Calculated properties

## Co3RhAs4S4 (R3)
HLE17 results
electron band mass: 2.19 m_e